Simulation summary

| Crystal | Case | Method | Remark | Result |
|---|---|---|---|---|
| pristine TiN(100) | bis(tert-butylimido)bis(dimethylamido)molybdenum adsorbed on a full inhibitor layer of aniline (bound by aniline → C6H6N* + ½ H2; 4.5 per nm²), 1.78 nm² cell | r²SCAN+rVV10 | its electronic state is in doubt | shortest H···H distance between the molecule and an inhibitor 2.27 Å; height of the precursor Mo atom above the topmost heavy atom of the undisturbed layer 4.3 Å; net Bader charge of the adsorbed molecule 0.01 e |
| clean Cu(111) | bis(cyclopentadienyl)cobalt adsorbed on a full inhibitor layer of butanethiol (bound by BuSH → C4H9S* + ½ H2; 6.1 per nm²), 1.48 nm² cell | r²SCAN+rVV10 | - | shortest H···H distance between the molecule and an inhibitor 2.23 Å; height of the precursor Co atom above the topmost heavy atom of the undisturbed layer 3.9 Å; net Bader charge of the adsorbed molecule 0.03 e |
| bare Ru(0001) | (1-ethyl-1,4-cyclohexadiene)(ethylbenzene)ruthenium adsorbed on a full inhibitor layer of 3-hexyne (bound by hexyne → C6H9* + ½ H2; 3.2 per nm²), 1.57 nm² cell | r²SCAN+rVV10 | - | shortest H···H distance between the molecule and an inhibitor 2.05 Å; height of the precursor Ru atom above the topmost heavy atom of the undisturbed layer 2.9 Å; net Bader charge of the adsorbed molecule 0.01 e |
| clean W(110) | tetrakis(dimethylamido)hafnium adsorbed on a full inhibitor layer of pyridine (bound by pyridine → C5H4N* + ½ H2; 4.7 per nm²), 1.48 nm² cell | r²SCAN+rVV10 | - | shortest H···H distance between the molecule and an inhibitor 2.14 Å; height of the precursor Hf atom above the topmost heavy atom of the undisturbed layer 3.8 Å; net Bader charge of the adsorbed molecule 0.01 e |
| amorphous SiO2 with 4.1×10¹⁴ OH/cm² | bis(2,4-dimethylpentadienyl)ruthenium adsorbed on a full inhibitor layer of (dimethylamino)trimethylsilane (bound by SiMe3(NMe2) + H* → SiC3H9* + C2H7N; 2.8 per nm²), 1.45 nm² cell | r²SCAN+rVV10 | one patch of a glass that a learned potential made; the slab has a lower form | shortest H···H distance between the molecule and an inhibitor 2.30 Å; height of the precursor Ru atom above the topmost heavy atom of the undisturbed layer 2.9 Å; net Bader charge of the adsorbed molecule 0.00 e |
| clean Mo(110) | bis(cyclopentadienyl)dihydridomolybdenum adsorbed on a full inhibitor layer of acetylacetone (enol) (bound by Hacac → C5H7O2* + ½ H2; 3.3 per nm²), 1.54 nm² cell | r²SCAN+rVV10 | - | shortest H···H distance between the molecule and an inhibitor 2.19 Å; height of the precursor Mo atom above the topmost heavy atom of the undisturbed layer 3.0 Å; net Bader charge of the adsorbed molecule 0.00 e |
| amorphous HfO2 with 6.7×10¹⁴ OH/cm² | (cyclopentadienyl)tris(dimethylamido)hafnium adsorbed on a full inhibitor layer of butylamine (bound by BuNH2 + OH* → C4H10N* + H2O; 4.2 per nm²), less one molecule per cell,, 1.19 nm² cell | r²SCAN+rVV10 | one patch of a glass that a learned potential made | shortest H···H distance between the molecule and an inhibitor 2.19 Å; height of the precursor Hf atom above the topmost heavy atom of the undisturbed layer 1.8 Å; net Bader charge of the adsorbed molecule 0.01 e |
| amorphous Al2O3 with 7.2×10¹⁴ OH/cm² | bis(cyclopentadienyl)dihydridomolybdenum adsorbed on a full inhibitor layer of bis(dimethylamino)dimethylsilane (bound by SiMe2(NMe2)2 + H* → SiC4H12N* + C2H7N; 1.8 per nm²), 1.11 nm² cell | r²SCAN+rVV10 | one patch of a glass that a learned potential made; the slab has a lower form | shortest H···H distance between the molecule and an inhibitor 2.22 Å; height of the precursor Mo atom above the topmost heavy atom of the undisturbed layer 2.2 Å; net Bader charge of the adsorbed molecule 0.00 e |